Within PBEsol, Pd2AgCu3 in P4/mmm, tetragonal is found to have an in-plane ρλ product of 12.71 10⁻¹⁶ Ω m², a product of resistivity and electron mean free path along the c direction of 13.90 10⁻¹⁶ Ω m² and a Poisson's ratio from the Hill-averaged bulk and shear moduli of 0.371.

Within PBEsol, LuZr3 in P4/mmm, tetragonal is found to have an in-plane ρλ product of 8.238 10⁻¹⁶ Ω m² and a product of resistivity and electron mean free path along the c direction of 9.738 10⁻¹⁶ Ω m².

Within SOGGA11, SrCa in R-3m, rhombohedral is found to have an in-plane ρλ product of 14.63 10⁻¹⁶ Ω m² and a product of resistivity and electron mean free path along the c direction of 14.58 10⁻¹⁶ Ω m².

Zr2CO in R-3m, rhombohedral (at a pressure of 4 GPa) was studied in r²SCAN, where its in-plane ρλ product equals 9.276 10⁻¹⁶ Ω m² and its product of resistivity and electron mean free path along the c direction equals 28.69 10⁻¹⁶ Ω m².